Calculations on Y5RhAu4 (space group P4/mmm) with r2SCAN yield a calculated electronic band gap of 0.0 eV.
Calculations on Si replacing Ga (site 3 of 3) in Ga3ZnY4 (space group Pmm2) (site fraction 1/12) with r2SCAN yield a ΔE_sub of -0.4 eV.
Calculations on YLa5As6 (space group C2/m) with HSE06 (remark: doubtful: it includes the strain energy of another functional's geometry) yield a heat of formation of -1.8 eV/atom.
With LDA, we obtain for O substituting for F (3-fold site) in KCd2F5 (space group Immm) (1 in 20) a total spin magnetic moment of the cell of 1 Bohr magnetons and a maximum local spin moment of 0.783 Bohr magnetons.
With r2SCAN, we obtain for V substituting for Mn in MnFeCo3Ni3 (space group Pmmm) (1 in 4) (remark: doubtful) a unit-cell parameter a of 3.488 angstrom, a b-axis lattice constant of 3.619 angstrom, a c of 7.046 angstrom, a mean distance between the dopant and its 12 nearest neighbours of 2.511 angstrom and a volume change per atom of -0.603 %.
Calculations on a neutral Se vacancy (3-fold site) in K2Li2HfSe4 (space group C2/m) (27-atom cell, from the pure elements) with optB86b-vdW (remark: doubtful: it includes the strain energy of another functional's geometry) yield an energy of formation of 3.9 eV.
Calculations on In replacing Al (site 2 of 3) in Al6Ni3Co2Ru (space group P2/m) (8.33% In doping) with PBEsol yield a unit-cell parameter a of 6.361 angstrom, a b-axis lattice constant of 2.966 angstrom, a c of 8.107 angstrom, a mean distance between the dopant and its 14 nearest neighbours of 2.735 angstrom and a volume change per atom of 2.495 %.
With r2SCAN, we obtain for Sn2GeSe4 (space group C2/m) a transverse wave speed cT in a polycrystalline solid of 1.797 km/s and an elastic Debye temperature θD of 202.2 K.
With PBEsol, we obtain for GaRuSr4O8 (space group Cmmm) (remark: not the ground state) a heat of formation of -2.4 eV/atom.
With PBEsol, we obtain for a neutral missing Bi atom in BiMg2O4 (space group I41/amd) (28-atom host supercell) a near-Fermi-level density of states (DOS, window half-width ≈ 0.4 eV) of 0.328 states/eV per atom.
With WC, we obtain for the (11-20) surface of BaSrSeTe (space group R3m) (9.3 Å film) an E_vac − E_VBM of 4.1 eV.
With r2SCAN, we obtain for FeSc3C3 (space group Cmcm) a near-Fermi-level density of states (DOS, window half-width ≈ 0.4 eV) of 0.481 states/eV per atom, a spin polarisation near the Fermi level of 5.22 % and a maximum local spin moment of 1.094 Bohr magnetons.
Calculations on the (100) surface of NbPd (space group C2/m) (13.6 Å film) with HSE06 yield a near-Fermi-level density of states (DOS, window half-width ≈ 0.2 eV) of 0.660 states/eV per atom.
Calculations on AuKCl2 (space group P63/mmc) with MS1 (remark: doubtful: it includes the strain energy of another functional's geometry) yield a heat of formation of -1.1 eV/atom.
Calculations on In replacing Cd (site 1 of 3) in ordered Mg0.25Cd0.75S0.25Se0.75 (space group Pm) (16.7% In doping) with r2SCAN yield a calculated max. energy gap near EF of 1.323 eV and a calculated E_LUMO − E_HOMO of 0.000 eV.
Calculations on a film, in (100) orientation, of MoWTa (~13 Å thick, outermost Mo replaced by Nb) with PBEsol yield an average nearest-neighbor distance ⟨dNN⟩ of 2.678 angstrom, a thickness excluding van der Waals radii of 11.17 angstrom and a nearest-neighbour separation between a substitutional atom and the host film of 2.606 angstrom.
With optB88-vdW, we obtain for the Al3MnY3Ge2 (10-10) surface (space group P-62m) (thickness t = 6.0 Å) (remark: not the ground state; doubtful: it includes the strain energy of another functional's geometry) a surface energy γ of 1.5 J m⁻².
Calculations on the ScYAs (1 0 1) surface (space group P4/nmm) (thickness t = 10.8 Å) with PBEsol yield a near-Fermi-level density of states (DOS, window half-width ≈ 0.2 eV) of 1.316 states/eV per atom.
Calculations on a neutral Zr self-interstitial in Pd4Zr2HfAs4 (space group P1) (relative to the pure elements, supercell of 33 atoms) with optB88-vdW (remark: doubtful: it includes the strain energy of another functional's geometry) yield an energy of formation of -1.4 eV.
With MGGAC, we obtain for the (110) surface of Ru2NiAl3 (space group P4/mmm) (4.2 Å film) a near-Fermi-level density of states (DOS, window half-width ≈ 0.2 eV) of 0.738 states/eV per atom.
Calculations on Hf2Sc2N3 (space group C2/m) with r2SCAN yield a volume per atom of 13 Å³ per atom.
Calculations on a 2D sheet of GaSe (gallium monoselenide) with HSE06 yield a calculated max. energy gap near EF of 2.740 eV and a calculated E_LUMO − E_HOMO of 2.740 eV.
Calculations on Li8Pb3 (space group C2/m) with r2SCAN+rVV10+SOC yield a near-Fermi-level density of states (DOS, window half-width ≈ 0.4 eV) of 0.202 states/eV per atom.
Calculations on TaSiTe (space group P4/nmm) with HSE06 yield a near-Fermi-level density of states (DOS, window half-width ≈ 0.4 eV) of 0.355 states/eV per atom.
Calculations on the InSrBa2 (1 1 0) surface (space group I-4) (thickness t = 10.0 Å) with rev-vdW-DF2 yield a near-Fermi-level density of states (DOS, window half-width ≈ 0.2 eV) of 1.343 states/eV per atom.
Calculations on Ga4Zn3PtLa2 (space group P-4m2) with PBEsol yield a near-Fermi-level density of states (DOS, window half-width ≈ 0.4 eV) of 0.448 states/eV per atom.
With r2SCAN, we obtain for N replacing S in ordered CdS0.25Se0.5Te0.25 (space group Amm2) (site fraction 1/4) a unit-cell parameter a of 4.243 angstrom, a b-axis lattice constant of 8.720 angstrom, a c of 12.34 angstrom, a mean distance between the dopant and its 4 nearest neighbours of 2.178 angstrom and a volume change per atom of -3.096 %.
With HSEsol, we obtain for Hf2N2O (space group C2/m) a calculated electronic band gap of 3.0 eV.
With PBEsol, we obtain for Cd substituting for Ca in Ca2MgPd3Sb4 (space group P-4m2) (1 in 8) a ΔE_sub of 2.9 eV.
With rev-vdW-DF2, we obtain for In replacing Zn (next to 4 Al, 4 Ta and 4 Zn) in Al3Zn3Ta2 (space group Pmmm) (site fraction 1/12) a near-Fermi-level density of states (DOS, window half-width ≈ 0.4 eV) of 0.372 states/eV per atom.
Calculations on TaV2SnS8 (space group P2/m) with r2SCAN+D3(BJ) yield a net spin moment of 0.2 Bohr magnetons per atom.
With HSE06, we obtain for the NiCo2W (1 0 0) surface (space group I4/mmm) (thickness t = 9.0 Å) (remark: doubtful: it includes the strain energy of another functional's geometry) a surface energy γ of 3.5 J m⁻².